Simulation summary

[r2SCAN+D3(BJ)-ATM] AgSSeY (R-3m, No. 166): E − E(P21) = 38.49 meV/atom